{"formula": "Nb2NiSn", "sg": "P4/mmm", "xc": "r2SCAN", "Nb 4d electron count per atom (filled states)": 4.4, "mean energy of the filled niobium 4d states measured from the Fermi level [eV]": -2.24, "Ni 3d electron count per atom (filled states)": 8.8, "mean energy of the filled nickel 3d states measured from the Fermi level [eV]": -1.77, "Sn 5s electron count per atom (filled states)": 1.2, "mean energy of the filled tin 5s states measured from the Fermi level [eV]": -8.60}